DFT results

Within r2SCAN+rVV10, one Ne atom in amorphous sp²-bonded BN (at one cell's lowest site, centred 3.01 Å from the nearest atom of the undisturbed glass, closest contact Ne to B 3.07 Å, at rest) (remark: the glass is a bond-switching model; bonds of the glass change; counted from a lower form of the glass) is found to have a Bader charge of Ne of -0.02 e, a largest displacement of an atom of the glass of 1.51 Å and a strain energy of the glass of 0.00 eV.
One Ne atom in hydrogenated amorphous silicon nitride (SiN:H) with 20% H (modelled as Si44N62H26) (at one cell's bottleneck, in a ring of 6 Si and 6 N atoms, centred 1.66 Å from the nearest atom of the undisturbed glass, closest contact Ne to H 1.96 Å, at the transition state) was studied in r2SCAN+rVV10 (remark: the glass is a bond-switching model), where its Bader charge of Ne equals -0.06 e, its largest displacement of an atom of the glass equals 0.64 Å and its strain energy of the glass equals 0.67 eV.
One Ne atom in PSG with a cation fraction P/(P + Si) of 1/9 (model Si32P4O74) (at rest in the deepest energy well of a single cell, centered 2.95 Å from the closest atom of the undisturbed matrix, with a closest contact of 2.96 Å between Ne and O) was studied in r2SCAN+rVV10 (remark: the glass is a bond-switching model), where its Bader charge of Ne equals -0.02 e, its largest displacement of an atom of the glass equals 0.01 Å and its strain energy of the glass equals 0.00 eV.
Within r2SCAN+rVV10, one Ne atom in hydrogenated amorphous silicon carbonitride (SiCN:H) with 39% H (modelled as Si36N22C28H54) (at one cell's bottleneck, centred 1.96 Å from the nearest atom of the undisturbed glass, closest contact Ne to H 2.19 Å, at the transition state) (remark: the glass is a bond-switching model) is found to have a Bader charge of Ne of -0.03 e, a largest displacement of an atom of the glass of 0.46 Å and a strain energy of the glass of 0.05 eV.
Within r2SCAN+rVV10, one Ne atom in H-free amorphous silicon oxycarbide with 9 at.% C (Si42C10O64 model) (at rest in the deepest energy well of a single cell, centered 2.92 Å from the closest atom of the undisturbed matrix, with a closest contact of 2.93 Å between Ne and O) (remark: the glass is a bond-switching model) is found to have a Bader charge of Ne of -0.01 e, a largest displacement of an atom of the glass of 0.01 Å and a strain energy of the glass of 0.00 eV.
One Ne atom in amorphous Si40C44H60 (SiC:H, [H] = 42 at.%) (TS structure at one cell's bottleneck, ring: 11 Si and 11 C, center to nearest atom of undisturbed glass: 1.62 Å, shortest contact: Ne–H 2.01 Å) was studied in r2SCAN+rVV10 (remark: the glass is a bond-switching model), where its Bader charge of Ne equals -0.05 e, its largest displacement of an atom of the glass equals 0.75 Å and its strain energy of the glass equals 0.36 eV.
Within r2SCAN+rVV10, one Ne atom in organosilicate glass (SiCOH) with two methyl groups to three Si (modelled as Si27C18O45H54) (at one cell's lowest site, centred 2.87 Å from the nearest atom of the undisturbed glass, closest contact Ne to H 2.90 Å, at rest) (remark: the glass is a bond-switching model) is found to have a Bader charge of Ne of -0.01 e, a largest displacement of an atom of the glass of 0.13 Å and a strain energy of the glass of 0.00 eV.
One Ne atom in a-C:H (36 at.% H, C96H54) (TS geometry at one supercell's bottleneck, centred 1.65 Å from the nearest atom of the empty host, with a closest Ne–H contact of 1.85 Å) was studied in r2SCAN+rVV10 (remark: the glass is a bond-switching model), where its Bader charge of Ne equals -0.04 e, its largest displacement of an atom of the glass equals 0.37 Å and its strain energy of the glass equals 0.21 eV.
One Ne atom in amorphous phase of Al2O3 (at rest in the deepest energy well of a single cell, centered 2.51 Å from the closest atom of the undisturbed matrix, with a closest contact of 2.60 Å between Ne and O) was studied in r2SCAN+rVV10 (remark: a learned potential made the glass), where its Bader charge of Ne equals -0.05 e, its largest displacement of an atom of the glass equals 0.09 Å and its strain energy of the glass equals 0.02 eV.
One Ne atom in borophosphosilicate glass with three B and two P to 14 Si (modelled as Si28B6P4O75) (at one cell's lowest site, centred 2.83 Å from the nearest atom of the undisturbed glass, closest contact Ne to O 2.86 Å, at rest) was studied in r2SCAN+rVV10 (remark: the glass is a bond-switching model), where its Bader charge of Ne equals -0.02 e, its largest displacement of an atom of the glass equals 0.03 Å and its strain energy of the glass equals 0.00 eV.
One Ne atom in amorphous SiO2 of low density (at one cell's lowest site, centred 3.07 Å from the nearest atom of the undisturbed glass, closest contact Ne to O 3.08 Å, at rest) was studied in r2SCAN+rVV10 (remark: the glass is a bond-switching model), where its Bader charge of Ne equals -0.01 e, its largest displacement of an atom of the glass equals 0.03 Å and its strain energy of the glass equals 0.00 eV.
One Ne atom in organosilicate glass (SiCOH) with one methyl group to each Si (modelled as Si22C22O33H66) (at one cell's lowest site, centred 2.37 Å from the nearest atom of the undisturbed glass, closest contact Ne to H 2.54 Å, at rest) was studied in r2SCAN+rVV10 (remark: the glass is a bond-switching model), where its Bader charge of Ne equals -0.02 e, its largest displacement of an atom of the glass equals 0.18 Å and its strain energy of the glass equals 0.01 eV.
One Ne atom in a-Si:H (10% H, H12Si108 cell) (at rest in the deepest energy well of a single cell, centered 2.24 Å from the closest atom of the undisturbed matrix, with a closest contact of 2.36 Å between Ne and H) was studied in r2SCAN+rVV10 (remark: a learned potential made the glass), where its Bader charge of Ne equals -0.04 e, its largest displacement of an atom of the glass equals 0.12 Å and its strain energy of the glass equals 0.01 eV.
Within r2SCAN+rVV10, one Ne atom in amorphous phase of Nb2O5 (transition-state structure in the ring of 6 Nb and 6 O forming one cell's limiting constriction, whose centre lies 2.04 Å from the nearest atom of the undistorted network, shortest contact 2.56 Å from guest Ne to host O) (remark: a learned potential made the glass; bonds of the glass change) is found to have a Bader charge of Ne of -0.03 e, a largest displacement of an atom of the glass of 0.64 Å and a strain energy of the glass of 0.14 eV.
Within r2SCAN+rVV10, one Ne atom in amorphous phase of TiO2 (transition-state structure in the ring of 7 Ti and 7 O forming one cell's limiting constriction, whose centre lies 1.62 Å from the nearest atom of the undistorted network, shortest contact 2.18 Å from guest Ne to host O) (remark: a learned potential made the glass; bonds of the glass change; the barrier is only a lower bound for its path) is found to have a Bader charge of Ne of -0.06 e, a largest displacement of an atom of the glass of 0.82 Å and a strain energy of the glass of 0.77 eV.
Within r2SCAN+rVV10, one Ne atom in amorphous phase of HfO2 (at rest in the deepest energy well of a single cell, centered 2.07 Å from the closest atom of the undisturbed matrix, with a closest contact of 2.30 Å between Ne and O) (remark: a learned potential made the glass) is found to have a Bader charge of Ne of -0.05 e, a largest displacement of an atom of the glass of 0.23 Å and a strain energy of the glass of 0.18 eV.
Within r2SCAN+rVV10, one Ne atom in OSG (SiCOH) with one methyl group per three Si atoms (modeled as Si30C10O55H30) (TS structure at one cell's bottleneck, ring: 13 Si and 13 O, center to nearest atom of undisturbed glass: 1.55 Å, shortest contact: Ne–H 2.25 Å) (remark: the glass is a bond-switching model) is found to have a Bader charge of Ne of -0.02 e, a largest displacement of an atom of the glass of 0.83 Å and a strain energy of the glass of 0.13 eV.